| formula | case | method | remark | result |
|---|---|---|---|---|
| B- and P-doped silica glass with B:P:Si = 3:2:14 (simulated as Si$_{28}$B$_6$P$_4$O$_{75}$) | reaction Si-O + HBr → Si-Br + H-O of one molecule with one Si-O bond, product state for one 1.62 Å Si–O bond chosen for a low-energy transition state, attacked Si bonded to 4 O, leaving O bonded to 2 Si with a bond angle of 137° | r2SCAN+rVV10 | the glass is a bond-switching model | Bader atomic charge Q of the attacked silicon centre 3.14 e; leaving O Bader charge -1.46 e; Bader charge of the molecule-derived Br -0.67 e; AIM charge on the hydrogen atom being transferred 0.65 e |
| SiOCN glass (H atomic fraction 11%, model stoichiometry Si$_{40}$O$_{40}$N$_{18}$C$_{10}$H$_{14}$) | reaction Si-N + H2S → Si-SH + H-N of one molecule with one Si-N bond, TS, representative 1.74 Å bond, attacked Si with 2 O + 2 N neighbours, leaving N with 3 Si neighbours at 107° and 124° to the bond | r2SCAN+rVV10 | the glass is a bond-switching model | Bader atomic charge Q of the attacked silicon centre 3.05 e; leaving N Bader charge -2.13 e; Bader charge of the molecule-derived S -0.53 e; AIM charge on the hydrogen atom being transferred 0.47 e |
| amorphous SiBCN with 8% H (modelled as Si28B24N54C8H10) | reaction Si-N + CH3OH → Si-OCH3 + H-N of one molecule with one Si-N bond, at one 1.84 Å bond picked for a low transition state and for a low product, with the attacked Si bonded to 4 N, and the leaving N to 3 Si at angles of 108° and 129° to the bond, before the molecule comes | r2SCAN+rVV10 | the glass is a bond-switching model | Bader atomic charge Q of the attacked silicon centre 3.05 e; leaving N Bader charge -2.28 e |
| a-SiO$_2$ after densification | reaction Si-O + HCl → Si-Cl + H-O of one molecule with one Si-O bond, before reaction, molecule adjacent to a single bond of length 1.65 Å selected for low TS energy, target Si bound to 4 O, departing O bound to 2 Si with a bond angle of 116° | r2SCAN+rVV10 | the glass is a bond-switching model | Bader atomic charge Q of the attacked silicon centre 3.26 e; leaving O Bader charge -1.62 e; Bader charge of the molecule-derived Cl -0.34 e; AIM charge on the hydrogen atom being transferred 0.34 e |